Within AM05, rhombohedral Sc2SnSe in R-3m is found to have an electronic density of states near the Fermi level (within about 0.2 eV) of 0.684 states/eV per atom and an average Fermi velocity of 3.378 10⁵ m/s.